DFT results

Within LDA, MoSnPb (Ima2) is found to have a formation energy per atom of 0.18 eV atom⁻¹.
Rh8CuAu (P4/m) was studied in rMS-RPBEl, where its formation energy per atom equals 0.08 eV atom⁻¹.